DFT results

Crystal & Symmetry & System & Functional & Remark & Result & expt. \\
\hline
HgP₂ & I4₁22, No. 98 & - & SCAN & - & electronic density of states near the Fermi level (within about 0.2 eV) 0.077 states/eV per atom & - \\
NiSi₂ & Fm-3m, No. 225 & - & r2SCAN & - & electronic density of states near the Fermi level (within about 0.4 eV) 0.267 states/eV per atom & - \\
AlAs₂BGaInSb₂ & Pm, No. 6 & - & LAK & doubtful: it includes the strain energy of another functional's geometry & mixing enthalpy with respect to Pm AlInGaBAs₄ and Pm AlInGaBSb₄ 33.27 meV atom⁻¹ & - \\
AgLiO₄Rb₂Th & Cm, No. 8 & - & MACE-MPA-0 (machine-learned potential) & doubtful: the cell and its end members may not have kept one structure & mixing enthalpy with respect to C2/m Rb₂Li₂ThO₄ and C2/m Rb₂Ag₂ThO₄ 32.03 meV atom⁻¹ & - \\
Fr2AgCl5 & P4/mmm & - & r2SCAN & - & frequency of the lowest Γ-point optical mode (negative values denote imaginary frequencies) 36.75 1/cm & - \\
Hf2MnRh & P4/mmm & - & PBEsol & - & atomic volume 15.9 Å³/atom & - \\
MgSSb & Pmn2₁, No. 31 & - & r2SCAN & - & formation enthalpy -0.69 eV per atom & - \\
BiO₂ & C2/c, No. 15 & -0.8% uniaxial strain along [100] & HSE06 & doubtful: this method may have relaxed the cell to another structure than the given one; without LO-TO splitting & top zone-centre optical mode 700 1/cm & - \\
K₂O₃Pd & C2/m, No. 12 & - & PBEsol & - & formation enthalpy -0.95 eV per atom & - \\
GeKSb & P6₃mc, No. 186 & - & PBEsol & - & bulk modulus B0 28 GPa & - \\
O₂S & Pmc2₁, No. 26 & - & GLLB-SC & - & calculated VBM–CBM gap 6.89 eV & - \\
InLuZn₂ & Fm-3m, No. 225 & - & PBEsol & - & atomic volume 18.7 Å³/atom & - \\
BeCdS₄Zn₂ & P-42m, No. 111 & on the lattice of BeZn2CdSe4 & G0W0+BSE & - & 589 nm refractive index with excitonic contributions included 2.551 & - \\
Zn3Ag5Al4 & Cm & - & PBEsol+D3(BJ) & doubtful: it includes the strain energy of another functional's geometry & formation enthalpy -0.08 eV per atom & - \\
Cd₂O₃Zn & Cc, No. 9 & at 5 GPa & r2SCAN & - & calculated VBM–CBM gap 0.18 eV & - \\
In3AlAs3Sb & Pmm2 & at 1 GPa & CHGNet 0.3.0 (machine-learned potential) & doubtful: it relaxed to a cell whose proportions differ from the given one's by over 8% & atomic volume 28.4 Å³/atom & - \\
AgGaS₂ & Cc, No. 9 & on the lattice of AuGaS2 & PBEsol & doubtful: two programs disagree under PBEsol & calculated VBM–CBM gap 1.05 eV & unstrained AgGaS2 (I-42d): band gap 2.7 eV \\
GeHg₂P₄Sn & I-4, No. 82 & - & PET-OMat-S (machine-learned potential) & without LO-TO splitting & top zone-centre optical mode 343 1/cm & - \\
Ca₂CuN₂Pd & Pmmm, No. 47 & - & r2SCAN & - & mass per unit volume 4.848 g/cm3; mean nearest-neighbour distance 2.086 Å; lattice parameter along the a axis 3.664 Å; b lattice parameter 3.814 Å; lattice constant c 6.817 Å; mean Pd-site bond distance (CN = 2) 1.907 Å & - \\
K₂Li₂O₄Th & C2/m, No. 12 & - & MACE-MPA-0 (machine-learned potential) & - & formation enthalpy -2.43 eV per atom & - \\
Ba2ZrSnO6 & Fm-3m & - & PBEsol & - & static dielectric constant ε0 28.6 & - \\
ordered Ta₀.₅Nb₀.₅Pt & C2/m, No. 12 & +1.6% biaxial strain in the (001) plane & r2SCAN & - & atomic volume 16.5 Å³/atom & - \\
CdO₆Ta₂ & C2/m, No. 12 & - & HSE06 & doubtful: it includes the strain energy of another functional's geometry & formation enthalpy -2.57 eV per atom & - \\
Al₂STe₂ & Imm2, No. 44 & - & PBEsol & - & atomic volume 28.3 Å³/atom & - \\